r²SCAN predicts that CaLaAu4 (space group Imm2) has a shear modulus of 14.2 GPa, a Young's modulus of 40.1 GPa, a Poisson ratio of 0.42, a density of 11.5 g/cm³, a hydrostatic bulk modulus of 73.5 GPa and a universal anisotropy index of 4.3. r²SCAN predicts that orthorhombic SrNi6P2 (space group #65) has a shear modulus of 33.0 GPa, a Young's modulus of 89.1 GPa, a Poisson ratio of 0.35, a density of 6.59 g/cm³, a hydrostatic bulk modulus of 92.2 GPa and a universal anisotropy index of 11.